Computed values

crystal & symmetry & case & theory & result \\
\hline
orthorhombic ScUTe$_{3}$ & Cmcm & - & r2SCAN+rVV10 & states at the Fermi level 0.14 per eV per atom \\
tetragonal Ti$_{5}$WIn$_{2}$ & I4/mmm & - & r2SCAN & volume 17.8 Å³ per atom \\
monoclinic B$_{8}$O & Cm & - & r2SCAN & hole mass (at 9° from the normal to the bc plane) 0.38 m_e; hole mass (along b) 0.65 m_e; hole mass (at 9° from c) 0.87 m_e \\
tetragonal Ba$_{2}$NiCuN & P4/mmm & - & r2SCAN & field gradient Vzz (N) -2.20 ×10²¹ V/m²; field gradient's asymmetry (N) 0.00; quadrupole coupling size (N) 1.09 MHz; highest NQR line (N) 0.814 MHz \\
cubic Ti$_{3}$Zn & Pm-3n & - & r2SCAN & states at the Fermi level per eV per atom of its element (Ti 3d) 1.10; states at the Fermi level per eV per atom of its element (Zn 3d) 0.023 \\
orthorhombic Tm$_{2}$Ru$_{3}$Ge$_{5}$ & Ibam & 99Ru Mössbauer parameters & r2SCAN & mean isomer shift against Ru metal -0.43 mm/s \\
orthorhombic Cs$_{2}$P$_{2}$Se$_{6}$ & Immm & - & r2SCAN+rVV10 & electrons per atom (filled shells, Cs 5p) 6.0; band centre from the valence band top (filled shells, Cs 5p) -7.60 eV; electrons per atom (filled shells, P 3p) 3.0; electrons per atom (filled shells, Se 4p) 4.5; band centre from the valence band top (filled shells, Se 4p) -2.00 eV \\
monoclinic NpBr$_{4}$ & P2/c & - & r2SCAN+rVV10 & site moments (Np) 2.92 μB \\
monoclinic Na$_{2}$NpTiS$_{4}$ & P2/m & - & r2SCAN shifted to the HSE06 gap & refractive index at 589 nm (along a) 1.61; refractive index at 589 nm (perpendicular to the ab plane) 2.46; refractive index at 589 nm (along b) 2.98 \\
hexagonal MgAl$_{3}$ & P6$_{3}$/mmc & - & r2SCAN & interband ε2 (3 eV) 5.6; interband ε2 (5 eV) 1.3 \\
monoclinic FePd$_{8}$Al$_{2}$ & C2/m & - & r2SCAN & states at the Fermi level 0.46 per eV per atom \\
hexagonal CaIn$_{2}$Sb$_{2}$ & P6$_{3}$/mmc & - & r2SCAN+rVV10 & field gradient Vzz (Ca) 0.53 ×10²¹ V/m²; field gradient's asymmetry (Ca) 0.00; quadrupole coupling size (Ca) 0.523 MHz; highest NQR line (Ca) 0.112 MHz; field gradient Vzz (In) -8.85 ×10²¹ V/m²; field gradient's asymmetry (In) 0.00 \\
Zr3MoRh2 & P4/mmm & - & r2SCAN & electrons per atom (filled shells, Zr 4d) 2.9; band centre from the Fermi level (filled shells, Zr 4d) -2.45 eV; electrons per atom (filled shells, Mo 4d) 5.4; band centre from the Fermi level (filled shells, Mo 4d) -1.58 eV; electrons per atom (filled shells, Rh 4d) 8.3; band centre from the Fermi level (filled shells, Rh 4d) -3.10 eV \\
monoclinic CsReO$_{2}$Cl$_{4}$ & P2$_{1}$/c & - & r2SCAN & mean Bader charge (Cs) 0.90 e; mean Bader charge (Re) 2.66 e; mean Bader charge (O) -0.70 e; mean Bader charge (Cl) -0.54 e \\
Li2Pd5Sn & I4/mmm & - & r2SCAN & mean Bader basin volume (Li) 3.3 Å³; mean Bader basin volume (Pd) 19.5 Å³; mean Bader basin volume (Sn) 16.2 Å³ \\
tetragonal BaSrIr$_{2}$N$_{2}$ & P-4m2 & - & r2SCAN & shear modulus 53.0 GPa; Young's modulus 138 GPa; Poisson ratio 0.30; density 8.99 g/cm³; hydrostatic bulk modulus 105 GPa; universal anisotropy index 3.2 \\
hexagonal BaAgP & P6$_{3}$/mmc & - & r2SCAN+rVV10 shifted to the HSE06 gap & refractive index at 589 nm (across c) 4.36; refractive index at 589 nm (along c) 3.46 \\
Ti2V3Co & R-3m & - & r2SCAN & permittivity at 633 nm (ε1) -8.7; permittivity at 633 nm (ε2) 29 \\
C6H12K2MnN8O16 & P-1 & - & r2SCAN+U+rVV10 & effective density of valence states at 300 K 4.5e+20 per cm³; distance to the next valence band of its spin 0.38 eV; distance to the valence top of the other spin 0.59 eV \\
Ba2CrHfO6 & I4/mmm & - & r2SCAN+U shifted to the HSE06 gap & refractive index at 589 nm (across c) 2.46; refractive index at 589 nm (along c) 2.18 \\
orthorhombic CaGa$_{2}$Al & Pnma & - & r2SCAN & permittivity at 633 nm (ε1) 10; permittivity at 633 nm (ε2) 23 \\
cubic MnRuPtAl & F-43m & - & r2SCAN & states at the Fermi level 0.33 per eV per atom \\
monoclinic Cs$_{2}$SiSe$_{4}$ & C2/m & - & r2SCAN+rVV10 shifted to the HSE06 gap & onset of direct absorption at 1 per μm 3.17 eV; calculated onset above band gap 0.29 eV; onset of direct absorption at 10 per μm 3.36 eV; direct absorption at 589 nm 0.00 per μm; efficiency of an ideal solar cell 0.5 μm thick by direct absorption 3.5 % \\
tetragonal BaYCu$_{2}$O$_{5}$ & P4/mmm & - & r2SCAN & electrons per atom (filled shells, Ba 5p) 5.9; band centre from the Fermi level (filled shells, Ba 5p) -11.20 eV; electrons per atom (filled shells, Y 4d) 1.2; band centre from the Fermi level (filled shells, Y 4d) -3.69 eV; electrons per atom (filled shells, Cu 3d) 9.1; band centre from the Fermi level (filled shells, Cu 3d) -3.28 eV \\
trigonal RbLiUBr$_{6}$ & P-31c & - & r2SCAN+U & electron density of states mass 13 m_e; effective density of conduction states at 300 K 1.2e+21 per cm³; distance to the next conduction band of its spin 0.00 eV; distance to the conduction bottom of the other spin 1.01 eV; hole mass 18 m_e; hole density of states mass 12 m_e \\
monoclinic VCo$_{2}$Pt$_{6}$ & C2/m & - & r2SCAN & formation energy -0.27 eV per atom \\
trigonal YScUO$_{6}$ & P-31c & - & r2SCAN shifted to the HSE06 gap & onset of direct absorption at 1 per μm 4.20 eV; calculated onset above band gap 0.29 eV; onset of direct absorption at 10 per μm 4.88 eV; direct absorption at 589 nm 0.00 per μm; efficiency of an ideal solar cell 0.5 μm thick by direct absorption 0.0 % \\
Ti5NiSb3 & P63/mcm & - & r2SCAN & states at the Fermi level per eV per atom of its element (Ti 3d) 0.91; states at the Fermi level per eV per atom of its element (Ni 3d) 0.52; states at the Fermi level per eV per atom of its element (Sb 5s) 0.009; states at the Fermi level per eV per atom of its element (Sb 5p) 0.077 \\
Sr2CoReO6 & R-3 & - & r2SCAN+U & electrons per atom (filled shells, Co 3d) 7.2; band centre from the Fermi level (filled shells, Co 3d) -4.18 eV; electrons per atom (filled shells, Re 5d) 4.1; band centre from the Fermi level (filled shells, Re 5d) -6.53 eV; electrons per atom (filled shells, O 2p) 5.1; band centre from the Fermi level (filled shells, O 2p) -4.79 eV \\
orthorhombic FeCoB & Pnma & - & r2SCAN & electrons per atom (filled shells, Fe 3d) 6.6; band centre from the Fermi level (filled shells, Fe 3d) -3.31 eV; electrons per atom (filled shells, Co 3d) 7.8; band centre from the Fermi level (filled shells, Co 3d) -2.60 eV; electrons per atom (filled shells, B 2p) 2.8; band centre from the Fermi level (filled shells, B 2p) -4.56 eV \\
rhombohedral V$_{3}$W$_{3}$Sn$_{2}$ & R32 & - & r2SCAN & reflectance (450 nm) 58 %; reflectance (550 nm) 58 %; reflectance (633 nm) 61 %; reflectance (650 nm) 61 % \\
orthorhombic YZnInTe$_{3}$ & Pnma & - & r2SCAN+rVV10 & distance to the next valence band 0.00 eV \\